Calculated properties

HSE06-D3(BJ)//r2SCAN+rVV10 run on amorphous Al2O3 with 7.2 OH per nm², reaction [C6H13S]* + MoCl5 → Cl* + [C6H13S]MoCl4 at a full inhibitor layer of hexanethiol (bound by HexSH + OH* → C6H13S* + H2O; 4.5 per nm²), less one molecule per cell,, 1.11 nm² cell (remark: not checked against measurements; one patch of a glass that a learned potential made; the separated products may be too high; the slab has a lower form) finished: reaction energy (from the separated reactants to the separated products) = -0.16 eV
LAK on r2SCAN geometries run on amorphous indium gallium zinc oxide with an atomic ratio of In:Ga:Zn = 1:3:6, Ga atom (with a share of the trapped electrons; neighbours O at 1.90, 1.92 and 1.92 Å; nearest metal Zn at 2.45 Å; 1.6 Å from the defect) at an O vacancy (charge 0; the missing O was bonded to 1 Ga and 2 Zn; nearest metals Zn at 1.6 Å, Ga at 1.6 Å, Zn at 2.2 Å, Zn at 2.6 Å and Ga at 3.3 Å) (remark: such values missed their lab check; a learned potential made the glass) finished: quadrupole coupling C_Q of ⁷¹Ga = -24.2 MHz, field-gradient asymmetry η = 0.23
r2SCAN+rVV10 run on dried amorphous SiO2 surface with strained, exposed Si and a free OH density of 1.4 nm⁻², C atom (bonded to H and 2 C; one of 4 alike) of intact adsorbed benzotriazole, θ = 0.69 nm⁻² (remark: one small patch, and a learned potential made the glass; the surface is metastable, as it has a lower form) finished: bond length C-H = 1.08 Å, shortest bond length C-C = 1.38 Å, longest bond length C-C = 1.40 Å, height above the adsorbate-free surface's top heavy atom = 0.6 Å
rev-vdW-DF2 on r2SCAN+rVV10 geometries run on one Rh atom on a free-standing 1H-MoS2 sheet with an isolated Mo vacancy (remark: not checked against measurements; a trap on the path costs more to leave; assumes that the spin changes freely; leaving the opening costs more) finished: barrier to pass through the sheet from where it lands = 0.07 eV